Computed values

crystal; space group; case; functional; remark; result
intermetallic Mg11ZnSc; C2/m, #12; -; r2SCAN meta-GGA; -; density of states within about 0.4 eV of the Fermi level 0.402 states/eV per atom
Nb2S5SeW; Cm, #8; -; GFN1-xTB (tight binding); -; density of states within about 0.4 eV of the Fermi level 0.679 states/eV per atom
intermetallic MgPd2Ga; P4/mmm, #123; neutral H interstitial, 32-atom cell; HSE06 hybrid DFT; -; density of states within about 0.4 eV of the Fermi level 0.270 states/eV per atom
In2TeSe; -; neutral Te-on-Se antisite in a sheet, 36-atom cell; DFT-LDA; doubtful; ionization potential 5.86 eV
NbS2; P-6m2; sheet, 1 layer; r2SCAN+D3(BJ); -; cleavage energy 0.45 J/m²
HfNiP (hafnium nickel phosphide); Pnma, #62; Nb-on-Hf substitution, 1 in 8; MACE-MPA-0 (machine-learned potential); -; substitution energy 0.76 eV
Cd3InAlO6; R3m; neutral O vacancy (site 6 of 6), 33-atom cell; r2SCAN meta-GGA; -; "mean outward shift of the defect site's first shell of neighbours -0.098 Å; largest shift of a host atom 0.419 Å"
CHf3N3Zr3; Cm, #8; Ta-on-Hf substitution (next to 3 N), 1 in 9; HSE06 hybrid DFT; -; substitution energy 0.53 eV
Nb3Se4 (niobium selenide); P6_3/m, #176; P-on-Se substitution (6-fold site), 1 in 24; DFT (PBEsol); -; density of states within about 0.4 eV of the Fermi level 0.421 states/eV per atom
intermetallic TiMoCu; P4/nmm, #129; (100) facet, 4.7 Å film; r2SCAN meta-GGA; -; surface energy 2.67 J/m²
CaV3O8 (calcium vanadium oxide); C2/m, #12; -; r2SCAN meta-GGA; -; net moment 0.08 μB per atom
ordered In0.625Ga0.375P0.5As0.5; R3m, #160; -; HISS; -; "theoretical widest gap near the Fermi level 1.140 eV; theoretical gap between filled and empty levels 1.140 eV"
intermetallic Pt2NiCu9; Cmmm, #65; neutral B interstitial, 24-atom cell, from the pure elements; DFT (PBEsol); -; defect formation energy 0.25 eV
CoPt; P-3m1; (10-10) surface, 9.2 Å film; HSE06 hybrid DFT; doubtful: the cells may differ in a second way, such as a distortion that only some of them made, so their differences needn't come from the stated change; work function 5.17 eV
intermetallic Ca3Ag2Al9; C2/m, #12; Ge-on-Al substitution (8-fold site), 1 in 18; DFT (PBEsol); -; density of states within about 0.4 eV of the Fermi level 0.336 states/eV per atom
intermetallic Li4SrBi2; R-3m, #166; (11-20) facet, 9.5 Å film; r2SCAN meta-GGA; -; electron affinity 2.76 eV